Computed values

Pb3ZrTi2O9 (Pmm2) was studied in HSE06, where its theoretical widest gap near the Fermi level equals 3.342 eV and its theoretical gap between filled and empty levels equals 3.342 eV. ordered HfSn0.5Si0.25Ge0.25O4 (P-4m2) was studied in MACE-MPA-0+D3(BJ) (machine-learned potential), where its formation energy equals -2.83 eV/atom. Within PET-OMat-S (machine-learned potential), α-germanium selenide (Pnma) (remark: doubtful: it includes the strain energy of another functional's geometry) is found to have a formation energy of -0.22 eV/atom. In experiments on it, the formation enthalpy is -50.3 kJ/mol (298.15 K). A neutral Se-on-Ti antisite in TiSnSe4 (P3m1) (24-atom cell, from the pure elements) was studied in SevenNet-l3i5+D3(BJ) (machine-learned potential), where its formation energy equals 3.67 eV. Within PBE, BiLi2NbO6 (R-3) is found to have a lattice constant a of 5.266 Å and a lattice constant c of 14.48 Å. Ni2GeSi (Pmn21) was studied in PBEsol, where its density of states within about 0.2 eV of the Fermi level equals 0.286 states/eV per atom. Within PBE+D3(BJ), BiSb3SeTe5 (Cm) is found to have a mean spacing of the layers of 9.913 Å. The Pb_In defect in ordered Al0.75In0.25 (R-3m) ((111)-oriented, in-plane biaxial strain of -1.5%, 1 of 9 sites doped) was studied in LDA, where its density of states within about 0.4 eV of the Fermi level equals 0.430 states/eV per atom.